Calculated properties

With hybrid DFT (HSE06), we obtain for Ba2ZrSeS3 [Immm, #71] a theoretical band gap of 1.25 eV. Calculations on Fe3Te2Se [Cmm2] with hybrid DFT (HSE06) yield a theoretical band gap of 1.09 eV. Calculations on AcCoSeO6 [P312, #149] with hybrid DFT (HSE06) yield a theoretical band gap of 4.19 eV. With hybrid DFT (HSE06), we obtain for HgV4O10 [C2/m, #12] a theoretical band gap of 0.00 eV. Calculations on CdPtF6 [R-3, #148] with GW (G₀W₀@r2SCAN) yield a theoretical band gap of 5.91 eV. With hybrid DFT (HSE06), we obtain for SrMnBr4 [Cccm, #66] a theoretical band gap of 4.61 eV. With hybrid DFT (HSE06), we obtain for Gd2O2IBr [P4mm, #99] a theoretical band gap of 4.54 eV. Calculations on KSrRhO3 [C2/m, #12] with hybrid DFT (HSE06) yield a theoretical band gap of 0.00 eV. With hybrid DFT (HSE06), we obtain for RuRh2Pt [C2/m] a theoretical band gap of 0.00 eV. With r2SCAN+U+rVV10, we obtain for CsNiRhBr6 [P312, #149] a theoretical band gap of 1.99 eV. Calculations on K2PdH6 [Fm-3m, #225] with hybrid DFT (HSE06) yield a theoretical band gap of 4.40 eV. With hybrid DFT (HSE06), we obtain for RbLiMgO2 [C2/m, #12] a theoretical band gap of 4.96 eV. With hybrid DFT (HSE06), we obtain for KSbS3 [P21, #4] a theoretical band gap of 2.47 eV. With hybrid DFT (HSE06), we obtain for La6Sn2Te3Se [C2/m] a theoretical band gap of 0.00 eV. With DFT (r2SCAN), we obtain for Mg2Au5Ga [I4/mmm, #139] a theoretical band gap of 0.00 eV. Calculations on Fe2Rh7Pt2 [P-1, #2] with DFT (r2SCAN) yield a theoretical band gap of 0.00 eV. With hybrid DFT (HSE06), we obtain for AcFeIrO6 [P312, #149] a theoretical band gap of 1.53 eV. Calculations on NaCrW2O8 [P2/c] with r2SCAN+U yield a theoretical band gap of 2.41 eV. Calculations on Cs2HgPdF6 [I4/mmm] with hybrid DFT (HSE06) yield a theoretical band gap of 2.94 eV. Calculations on C10H10Cl2O3 [P21, #4] with hybrid DFT (HSE06) yield a theoretical band gap of 5.01 eV. Calculations on Rb2ReOCl5 [I4mm, #107] with r2SCAN+rVV10 yield a theoretical band gap of 0.90 eV. Calculations on Rb3Pa2UN6 [C2/m, #12] with DFT (r2SCAN) yield a theoretical band gap of 1.01 eV. With hybrid DFT (HSE06), we obtain for La4GeBi2Se [P2/m, #10] a theoretical band gap of 0.00 eV. With r2SCAN+rVV10, we obtain for RbKTe5 [Cm, #8] a theoretical band gap of 0.35 eV.